Computed values

crystal	symmetry	functional	remark	formation energy per atom [eV per atom]	lab value
Zn2Cd2MgTe5	Imm2	r2SCAN+D3(BJ)-ATM+SOC	doubtful: it includes the strain energy of another functional's geometry	-0.6	-
ordered In0.2Al0.8N	Imm2	r2SCAN	-	-1.3	-
WScMgO4	Imma	r2SCAN+D3(BJ)	-	-2.7	-
AgRaSF	P4/nmm	HSE06	-	-2.1	-
InLuSi2O7	C2	MACE-MPA-0 (machine-learned potential)	-	-2.9	-
GaAlIn2Se4	P1	r2SCAN	-	-0.7	-
Au3BaB2	P6/mmm	PET-MAD-S 1.6 (machine-learned potential)	-	0.1	-
InSc2YN4	Pmmm	r2SCAN	-	-1.5	-
LiYNa2I5Br	P1	r2SCAN+D3(BJ)-ATM	-	-1.8	-
In3Al2As5	Imm2	LDA	doubtful: it includes the strain energy of another functional's geometry	-0.3	-
GaAgSe2	Amm2	N12	-	-0.2	GaAgSe2 (I-42d): formation enthalpy = -239.4 kJ/mol, or -0.6203 eV/atom (298 K, EMF)
Re3HfS6Te2	P3m1	LDA	doubtful: it includes the strain energy of another functional's geometry	-0.5	-